Simulation summary

According to r2SCAN (VASP, relaxed), an amorphous Ti0.50Si0.50 contact on Si (wide sample 4) with P in place of the Si atom at site 8 in the film (adjacent to 4 Ti and 5 Si) has an E_seg relative to the bulk of -0.49 eV, an electron barrier height shift of 0.044 eV and an excess volume introduced by the dopant of 8.90 Å^3.
At the r2SCAN level, the B-doped a-Ti0.50(Si,Ge)0.50/Si0.5Ge0.5 junction (dopant in place of Ge at film site 1, adjacent to 5 Ti and 1 Ge, sample 13) shows an excess volume introduced by the dopant of 0.877 Å^3, a residual energy E_res after removing the dopant of 6e-05 eV and an unsigned residual change in volume following dopant removal of 0.045 Å^3.
According to HSE06 (CP2K, on relaxed structures, force limit: 0.02), Si migration along the Si¹⁺–O–Si³⁺ path at the Si(110)/SiO2 interface (model G, across 28, Si–O–Si bond angle 150°) under -3.0% strain has an E_mig of 2.05 eV.
At the HSE06 (VASP, on relaxed structures, arrangements: 3) level, the Na hop along Si2+–O–Si4+ (Si(001)/SiO2 interface, model A, crossing 15, θ(Si–O–Si) = 142°) shows a formation energy with the atom's chemical potential taken in crystalline Si of -2.75 eV.
According to r2SCAN (our DFT code, on VASP's structure), the P-on-Si substitution with 3 Y and 3 Si neighbours in the film of the a-Y0.33Si0.67-on-Si contact (site 3, sample 4) has an E_seg relative to the bulk of -1.13 eV and an electron barrier height shift of 0.073 eV.
According to r2SCAN, In for Si in plane 2 (site 3, with 1 Ti and 4 Si as neighbours) at a contact of amorphous Ti0.62Si0.38 on Si, sample 2 has an excess volume introduced by the dopant of 9.38 Å^3, a residual energy E_res after removing the dopant of 5e-05 eV and an unsigned residual change in volume following dopant removal of 0.30 Å^3.
At the r2SCAN (VASP, relaxed) level, B_Si at the a-Ti0.50Si0.50/Si contact (plane 4, site 4, 4 Si neighbours, sample 14) shows an E_seg relative to the bulk of -0.52 eV, an electron barrier height shift of 0.521 eV and an excess volume introduced by the dopant of -10.9 Å^3.
According to r2SCAN (VASP, on a learned potential's structure, mesh: 3), Si hopping along Al(for Si⁰)-Si³⁺-O at a Si(110)/SiO2 interface, model E (entry 54: Si-Si 2.30 Å, Si-O-Si 146°) has an E_mig of 3.57 eV.
At the r2SCAN (VASP, relaxed) level, the As-on-Si substitution with 5 Ti and 2 Si neighbours in the film of the a-Ti0.50Si0.50-on-Si contact (site 11, sample 6) shows an E_seg relative to the bulk of -0.17 eV, an electron barrier height shift of 0.003 eV and an excess volume introduced by the dopant of 1.92 Å^3.
According to r2SCAN (VASP, four layers), oxygen on Cu(111) at +2% strain has an O chemisorption energy at 1/4 ML of -1.81 eV and a frequency of the oxygen vibration normal to the surface at 1/4 ML coverage of 458 cm⁻¹.
According to r2SCAN, a Σ3(111) Cu bicrystal with C inserted at grain-boundary interstitial site 1 (3× supercell) has an excess volume per unit area of 0.303 Å and a specific resistance γR of 0.533 fΩ m².
According to BEEF-vdW (Quantum ESPRESSO), O2 on the Ru(0001) surface with 3/4 monolayer of preadsorbed oxygen has an O2 dissociation barrier of 0.43 eV, an adsorption energy of dissociatively adsorbed O2 of -2.91 eV and a WF before O2 adsorption of 6.67 eV.